## Ba₂LaNbO₆ (C2/m), Zr atom occupying a La lattice site
r2SCAN with HSE06 band edges results
remark: further charges may be stable
number of unpaired electrons (q = +2): 1
number of unpaired electrons (q = +1): 0.00